DFT results

Formula; Method; Remark; Result
gas-phase reaction V(NMe2)4 + H2O → V(NMe2)3(OH) + HNMe2; r2SCAN-D4//PBE0-D3(BJ); "not checked against measurements; the barrier from the reactants' complex may be much higher"; activation enthalpy at 298 K (one step, from separated reactants) 6.8 kJ/mol
gas-phase reaction AlH2(iPr) → AlH + C3H8; ωB97M-V//PBE0-D3(BJ); not checked against measurements; "activation enthalpy at 298 K (one step) 240.3 kJ/mol; Gibbs energy of activation at 298 K and 1 bar (one step) 245 kJ/mol; Gibbs energy of activation at 500 K and 1 bar (one step) 248 kJ/mol; Gibbs energy of activation at 700 K and 1 bar (one step) 250 kJ/mol"